Simulation summary

We ran OFR2 on gallium at the silicon position (Ga$_{Si}$) in tetragonal yttrium disilicide (1 in 36) (remark: doubtful: it includes the strain energy of another functional's geometry) and found that its substitution energy is -0.38 eV.
When a neutral lead vacancy defect (Vac$_{Pb}$) (site 2 of 4) in ordered PbS$_{0.125}$Se$_{0.875}$ (Pmmm) (32-atom cell, from the pure elements) is calculated with AM05 (remark: doubtful: it includes the strain energy of another functional's geometry), the formation energy is 2.15 eV.
When Pd$_2$NiGe$_4$(11-20) (R-3m) (5.8 Å film) is calculated with DFT (r2SCAN), the surface energy is 0.98 J/m2.
When neutral molybdenum on the nickel site (Mo$_{Ni}$) in MoCo$_2$Ni (I4/mmm) (32-atom cell, from the pure elements) is calculated with SevenNet-0 (machine-learned potential) (remark: doubtful: the cells may differ in a second way, such as a distortion that only some of them made, so their differences needn't come from the stated change), the formation energy is 0.56 eV.
When Pt$_4$Ni$_3$Sn(100) (I4/mmm) (5.8 Å film) is calculated with DFT (PBEsol), the density of states within about 0.2 eV of the Fermi level is 1.391 states/eV per atom, the spin polarisation near the Fermi level is -40.02 % and the largest spin moment on one atom is 0.563 μB.
We ran DFT-LDA on Cu substituting for Mg in MgTi3C (Pm-3m) (1 in 7) (remark: doubtful: it includes the strain energy of another functional's geometry) and found that its substitution energy is 0.01 eV.
When Hf$_9$Zr$_3$N$_5$F (P-1) (close pair) is calculated with optB88-vdW (remark: doubtful: it includes the strain energy of another functional's geometry), the interaction energy of the pair (negative for attraction) is -0.099 eV.
We ran DFT (r2SCAN) on Ta$_3$W$_4$Cr(110) (P4/mmm) (4.5 Å film) and found that its surface energy is 3.14 J/m2.
We ran DFT (r2SCAN) on Mg$_3$ZnIn (C2/m) and found that its density of states within about 0.4 eV of the Fermi level is 0.360 states/eV per atom.
We ran PET-OMat-S (machine-learned potential) on tantalum at the tellurium position (Ta$_{Te}$) (3-fold site) in Ga$_2$Te$_5$ (digallium pentatelluride) (I4/m) (1 in 20) and found that its substitution energy is 3.21 eV.
We ran r2SCAN+D3(BJ)-ATM on a neutral interstitial argon atom (Ar$_{i}$) in Zr$_3$S (P1) (32-atom cell) and found that its density of states within about 0.4 eV of the Fermi level is 0.706 states/eV per atom.
When Mg2ZnCd3SeSTe4 (Cm) is calculated with MACE-MPA-0 (machine-learned potential), the shear modulus (Hill average) is 14.35 GPa, the Young's modulus (Hill average) is 38.42 GPa, the highest zone-centre vibration of the computed cell is 288.2 cm⁻¹, the energy of mixing from Mg3Cd3SeSTe4 and Zn3Cd3SeSTe4 in the Cm structure is -1.520 meV/atom, the Poisson's ratio (Hill average) is 0.339 and the longitudinal speed of sound in a polycrystal is 3.552 km/s.